Computed values

CrSi (P63/mmc), spins ferromagnetic
functional: DFT (PBE)
lattice parameter along the a axis: 4.144 angstrom
c: 4.652 angstrom
D_calc: 3.844 g cm⁻³
mean NN distance: 2.326 angstrom
expt.: CrSi (cubic, P213): density = 5.43 g/cm³ (theoretical density)